Simulation summary

Task: estimate the r²SCAN+rVV10 result for rhombohedral TlSbTe2(10-14) on a tetragonal MgF2(100) substrate.
Answer: work of separation W_sep 0.35 J/m^2, shortest interatomic distance across the interface 2.76 Å and interfacial dipole shift -0.55 eV

Q: What does r²SCAN+rVV10 give for Pt(111) on ReB2(11−20) (rhenium diboride structure)?
A: The work of separation W_sep is 4.99 J/m^2, the W_ad (capped at 2γ_metal) is 4.20 J/m^2, the equilibrium contact angle is 0 ° and the interfacial separation is 1.85 Å.

Task: estimate the r²SCAN+rVV10 result for cubic Sr3SnO(100) on a cubic ScAs(100) substrate.
Answer: work of separation W_sep 1.20 J/m^2, shortest interatomic distance across the interface 3.11 Å and contact potential difference Φ(film) − Φ(substrate) -1.39 eV

Task: estimate the r²SCAN+rVV10 result for the Sn-terminated 211 MAX-structured Zr2SnC(0001)/In(101) interface.
Answer: work of separation W_sep 1.42 J/m^2, W_ad (capped at 2γ_metal) 1.03 J/m^2, equilibrium contact angle 0 ° and interfacial separation 2.94 Å